Crystal & Space group & System & Method & Remark & Result & expt. \\
\hline
tetragonal GaAgS$_{2}$ & - & point defect Ge$_{S}$, 1 in 16 & TM & - & calculated widest band gap in the vicinity of the Fermi level 0.446 eV; calculated highest occupied to lowest unoccupied eigenvalue gap 0.239 eV & undoped GaAgS2 (chalcopyrite, I-42d): band gap = 2.64 eV \\
Ga$_{5}$HfMg$_{2}$ & No. 12 & point defect Sn$_{Ga}$ (next to 8 Ga and 4 Hf), 1 in 20 & r²SCAN+SOC & - & density of electronic states g(E) within roughly 0.4 eV on either side of the Fermi level 0.351 states/eV per atom & - \\
ordered Hf$_{0.4}$Zr$_{0.4}$Ti$_{0.2}$N(110) slab & No. 107 & 9.0 Å film & hybrid DFT (HSE06) & doubtful: it includes the strain energy of another functional's geometry & surface energy γ 1.52 J/m² & - \\
Li$_{3}$Ag$_{2}$Au$_{4}$ & No. 12 & - & optPBE-vdW & - & calculated energy gap 0.00 eV & - \\
IrAgCs$_{2}$Cl$_{6}$ & No. 225 & - & DFT (r2SCAN) & - & m$_{e}$* 0.41 m₀ & - \\
1T-NbSe$_{2}$ & - & vanadium-on-niobium substitution, 1 in 9 & DFT (r2SCAN) & doubtful & net spin magnetic moment per cell 3.387 μB & - \\
Sc$_{4}$As$_{3}$S & No. 65 & vanadium-on-scandium substitution (next to 4 As and 2 S), 1 in 16 & hybrid DFT (HSE06) & - & net spin magnetic moment per cell 2.565 μB; maximum atom-resolved spin moment 2.593 μB & - \\
CrNb(110) slab & No. 221 & 6.5 Å film & rVV10 & - & surface energy γ 2.83 J/m² & - \\